| compound | symmetry | system | measured | functional | remark | result |
|---|---|---|---|---|---|---|
| gas-phase reaction LaCp3 → LaCp2 + Cp | - | - | - | a collision-limit estimate on PBE0-D3(BJ) | not checked against measurements | upper-limit estimate of log10(k_∞ / s⁻¹) at T = 200 °C -23.1; upper-limit estimate of log10(k_∞ / s⁻¹) at T = 300 °C -15.3; upper-limit estimate of log10(k_∞ / s⁻¹) at T = 400 °C -9.8 |
| noncentrosymmetric orthorhombic Pca2₁ polymorph of ZrO₂ | - | epitaxially strained to the (011) plane of the polar phase at +3% biaxial strain, in its own lowest-energy orientation | - | r²SCAN | not checked against measurements | total energy relative to the ferroelectric orthorhombic (Pca2_1) film 0.0 meV per formula unit |
| HfSiO4 | I41/amd | Al on Si's site next to a vacancy of O, in its lowest form at each charge | - | DD-r2SCAN | not checked against measurements | (+/0) charge transition level above the VBM 4.62 eV; d(E_T − E_V)/dp, +1/0 level -10 meV/GPa; rate of change with pressure of E_C − E_T for the (+1/0) level 35 meV/GPa |
| CdF2(111) | - | reaction Cd* + 2 F* + 2 NH3(g) → Cd vacancy + CdF2(NH3)2(g) at a top Cd atom (originally bonded to 7 F), 1.50 nm² cell | - | RPBE//r2SCAN+rVV10 | not checked against measurements | net reaction energy per atom removed 1.42 eV |
| diamond-cubic germanium | - | substitutional gold atom, lowest-energy structure taken separately for each charge | Ge (Fd-3m): defect level above the valence band 0.15 eV (for Au, first acceptor level) | DD-r2SCAN | the spin is unsure | (0/-) charge transition level above the VBM 0.25 eV; d(E_T − E_V)/dp, 0/-1 level -3 meV/GPa; rate of change with pressure of E_C − E_T for the (0/-1) level 52 meV/GPa |
| non-crystalline In-Zn oxide of metal composition In:Zn = 5:1 | - | O atom (bonded to 4 In; 3.91 Å from the defect) at an O vacancy holding two H (charge 0; as two H on metals; the missing O was bonded to 3 In; nearest metals In at 1.8 Å, In at 2.2 Å, In at 2.3 Å, In at 3.1 Å and In at 3.3 Å) | - | r²SCAN | such values missed their lab check; a learned potential made the glass; includes a lasting rearrangement of the glass | oxygen-17 quadrupolar coupling C_Q 2.71 MHz; EFG asymmetry parameter η 0.69 |
| non-crystalline Al₂O₃ layer over a non-crystalline InGa₃Zn₂O₈ underlayer | - | O atom (bonded to 3 Ga at 1.89 to 2.09 Å and 1 In at 2.41 Å; 2.3 Å from the defect's centre; 6.5 Å into the amorphous InGa3Zn2O8 from the interface) at an O vacancy (charge 0; 6.5 Å into the amorphous InGa3Zn2O8 from the interface) in a stack | - | PBEsol ΔSCF on HSE06 geometries | atoms' shifts narrowly missed their lab check; one small model of the interface | O 1s CLS vs. mean BE inside defect-free a-InGa₃Zn₂O₈ 0.31 eV; initial-state term of the O 1s XPS chemical shift, measured from the mean peak position within the amorphous InGa₃Zn₂O₈ layer of the model without the defect 0.49 eV; core-hole relaxation contribution to the O 1s chemical shift vs. the defect-free a-InGa₃Zn₂O₈ interior average -0.18 eV |
| monoclinic hafnium(IV) oxide | - | barium substituting for hafnium paired with an oxygen monovacancy, charge +1, spin 1/2, on the O site with 3 Hf at a mean 2.08 Å, about C1 symmetry, nucleus: Hf with 7 O at 2.02 to 2.32 Å, 4.81 Å from the atom with the most spin | - | PBEsol on HSE06 geometries | this charge is never the stable one | spin-up minus spin-down electron count in the atom's Voronoi cell 0.000 electrons |
| the gas-phase protolysis Mo(CH2CHCH2)4 + HCOOH → Mo(CH2CHCH2)3(HCOO) + CH3CHCH2 | - | - | - | ωB97M-V//ωB97X-D3(BJ) | - | ratio of the Eckart tunneling-corrected to the uncorrected rate constant for the highest TS at 100 °C 4.1; ratio of the Eckart tunneling-corrected to the uncorrected rate constant for the highest TS at 200 °C 2.2; ratio of the Eckart tunneling-corrected to the uncorrected rate constant for the highest TS at 300 °C 1.7; ratio of the Eckart tunneling-corrected to the uncorrected rate constant for the highest TS at 400 °C 1.5 |
| wurtzite gallium mononitride | P6₃mc | manganese substituting for gallium paired with zinc substituting for gallium, lowest-energy structure taken separately for each charge | - | HSE | not checked against measurements | (0/-) charge transition level above the VBM 1.35 eV; d(E_T − E_V)/dp, 0/-1 level 14 meV/GPa; rate of change with pressure of E_C − E_T for the (0/-1) level 24 meV/GPa |
| ordered Hf₀.₅Zr₀.₅O₂ | Pc | tungsten substituting for hafnium paired with hydrogen at an interstitial site, spin-polarized, total moment 2 μB at charge state -1 and 1 μB at charge state -2, not the lowest-energy structure but a metastable one at charge state -1 | - | HISS | such values missed their lab check | lattice relaxation energy in charge state -1, starting from the relaxed structure of charge state -2 1.34 eV; Huang–Rhys factor S for relaxation in charge state -1 from the geometry of charge state -2 54; effective phonon energy ħΩ in charge state -1, along the -1/-2 configuration coordinate 21 meV; lattice relaxation energy in charge state -2, starting from the relaxed structure of charge state -1 1.31 eV; Huang–Rhys factor S for relaxation in charge state -2 from the geometry of charge state -1 44; effective phonon energy ħΩ in charge state -2, along the -1/-2 configuration coordinate 25 meV |
| non-crystalline In-Ga oxide of metal composition In:Ga = 1:2 | - | Ga atom (bonded to 5 O; 2.84 Å from the defect) at an O vacancy holding one H (charge +1; as H on metal; the missing O was bonded to 1 In and 2 Ga; nearest metals Ga at 1.9 Å, In at 2.3 Å, Ga at 2.5 Å, Ga at 2.8 Å and Ga at 3.5 Å) | - | LAK on r2SCAN geometries | such values missed their lab check; a learned potential made the glass | ⁷¹Ga QCC (C_Q) 9.8 MHz |
| isolated In adatom on NH-terminated TiN(111) (1 ML NH on the sites of the next N layer) | - | - | - | r2SCAN+rVV10 | an idealized termination | shortest interatomic distance to N at the top of the lowest hopping barrier 2.34 angstrom; transition-state height above the clean surface's topmost atom, for the lowest-barrier hop 0.82 angstrom; Bader partial charge at the lowest-barrier hop's transition state 0.60 e; unsigned Hirshfeld spin moment of the adatom in the transition state for the easiest hop 0.00 Bohr magnetons |
| zircon-type ZrSiO₄ | - | phosphorus substituting for silicon paired with yttrium substituting for zirconium, charge +1, spin 1/2, about Cs symmetry, nucleus: P with 4 O at 1.53 to 1.54 Å, part of the defect, 5.29 Å from the atom with the most spin | - | r2SCAN on HSE06 geometries | - | spin-up minus spin-down electron count in the atom's Voronoi cell 0.000 electrons |
| AlN(101̄0) surface without adsorbates | - | reaction MeOH → OMe* + H* (dissociative adsorption), 0.93 nm² supercell | - | ωB97M-V//r2SCAN+rVV10 | r2SCAN+rVV10 missed its lab check on barriers | transition-state energy relative to the adsorbed state 0.15 eV; transition state energy with respect to the isolated reactants -1.47 eV; reverse barrier 1.64 eV |
| acidic Ge–Si hydrolysis (cluster: Ge(OH)₃-SiH₃, model for: SiGe, etchant: aq. H₃O⁺) | - | reactants plus 3 explicit H2O, etchant conc. 1 M, dissociative mechanism | - | ωB97M-V/SMD//B3LYP-D4 | this method missed its lab check; probably too high, as the hydronium must stay beside the bond; ωB97M-V's barriers for Ge and SiGe are far above those from measured etch rates | Gibbs free energy barrier at 25 °C (largest rise from the reactants or any preceding minimum) 231.9 kJ/mol; common logarithm of the transition-state theory (TST) rate per bond per second in 1 molar etchant at 25 °C -27.8; dilute-limit log k at 25 °C (k = second-order Eyring rate constant per bond in M⁻¹ s⁻¹) -27.8 |
| β-trisilicon tetranitride | P6₃/m | hafnium substituting for silicon paired with a nitrogen monovacancy, charge -2, spin 1/2, on the N site with 3 Si at a mean 1.74 Å, about Cs symmetry, nucleus: Si with 4 N at 1.71 to 1.75 Å, 5.2 Å from the atom with the most spin, mean of 2 alike | - | HSE | the isotropic part lacks core polarization | ²⁹Si A-tensor principal component of least magnitude -4.43 MHz; ²⁹Si hyperfine parameter A_2 (principal values ordered by magnitude) -4.57 MHz; largest-magnitude principal component of A(²⁹Si) -5.75 MHz |
| gaseous CBr2 | - | name: dibromomethylene | - | G0W0@ωB97X-D3(BJ)//ωB97X-D3(BJ) | not checked against measurements | BE of occupied level 8 (levels counted from the highest, degeneracies grouped) 24.9 eV; BE of occupied level 9 (levels counted from the highest, degeneracies grouped) 26.9 eV |
| N on O's site near the interface of amorphous SiO2 on amorphous InGaZnO4 | - | 0.3 Å into the amorphous SiO2 from interface 1, at a site bonded to 1 In + 1 Si + 1 Zn, Fermi level at the VBM of amorphous InGaZnO4, against N2 molecules and O2 molecules | - | HSE | one site in one model; includes a wider rearrangement of the stack; not checked against measurements | E_f (q = +1) 2.79 eV |
| clean (0001) surface of ruthenium | - | band of the symmetric N-C stretch of CH3 bonded to N (one mode per cell) at the reacting site after the step SiMe3* → SiMe2* + Me* (earlier: SiMe3(NMe2) dissociates at its bond to NMe2), 1.0 nm² surface cell | - | r2SCAN+rVV10 | the product may have lower forms | mean internuclear distance r of the bonds taking part in the stretch 1.462 angstrom; Cartesian IFC between the bonded atoms in the bond direction 18.4 eV/Å² |
| splitting of surface-bound MoF₅ into adsorbed MoF₄ and one fluorine adatom on the silicon-terminated (110) face of Mo₃Si precovered with 7.4 chlorine atoms per square nanometer | - | supercell area of 1.35 nm² | - | harmonic transition-state theory on RPBE//rev-vdW-DF2 | the saddle has no imaginary mode on a rigid slab; the layer rearranges into a higher form than its reference, and a lower one may exist; any barrier to entering the layer is left out; may be too fast, as any rise to the separated fragments isn't counted | log10 of the probability of reaction per impinging gas molecule at 300 °C, provided the layer does not block it -21.7 |
| initially bare Si(111), with adatoms and rest atoms (2×2), then modified (added H: 1.3 per nm²) | - | recoil ejection of SiH from the surface, kick along the outward normal to the group SiH as a whole, which has 3 Si-Si bonds to the surface and whose Si lies 1.49 Å below the highest atom, 1.54 nm² cell at 0 K, one trajectory after a recoil of 9.114 eV | - | r2SCAN molecular dynamics | - | ΔE_pot(t = 96.69 fs) 8.15 eV |
| cubic tantalum(III) nitride | Fm3̄m | free-standing (100) slab, 3.08 nm thick,, 14-monolayer film, J ∥ [001], 300 K | - | RPBE on rescaled r2SCAN geometries | not checked against measurements; partly reconstructed from the ideal cut | ballistic-limit G/W 50.9 G₀/nm; ballistic conductance per unit area 1.27 ×10¹⁵ S/m²; conductance per unit cross section relative to bulk in the ballistic limit 0.874; fraction of bulk conductivity at the same constant scattering time 0.765 |
| HCl adsorbed on Si-terminated NbSi₂(101̄2) precovered with 9.1 Cl per nm² | - | supercell area of 1.53 nm² | - | r2SCAN+rVV10//rev-vdW-DF2 | the same calculation in rev-vdW-DF2 missed its lab check on clean surfaces; the surface itself rearranges; the layer rearranges into a lower form than its reference; the search may have missed a lower arrangement of the layer; may include a further rebuilding of the surface | ΔE_ads (negative for stable adsorption) -0.18 eV; shift in adsorption energy vs. the clean surface (positive if weaker) 0.05 eV |